{"compound": "LaCaCsCl₆", "space_group": "P312", "method": "vdW-DF3-opt1", "formation enthalpy [eV/atom]": -2.52}
{"compound": "Ba₂Ge", "space_group": "Fm3̄m", "method": "HSE06 hybrid DFT", "formation enthalpy [eV/atom]": -0.54}